{"compound": "thermal ALD of Pt on Pt(111) using Pt(acac)2 and H2O", "system": "doses: 10 Pa for 2 s then 100 Pa for 10 s, with 5 s purges, acac: acetylacetonate", "method": "a mean-field microkinetic model on rev-vdW-DF2 (worse than guessing on published processes)", "remark": "this model missed its lab check; the model has no sink for the precursor's carbon, so any that stays limits growth; no growth of Pt, with solid C favoured; that may be false, as this functional puts deposition too far uphill", "net Pt growth per cycle (100 °C) [atoms/nm²]": 0.00, "net Pt growth per cycle (200 °C) [atoms/nm²]": 0.010}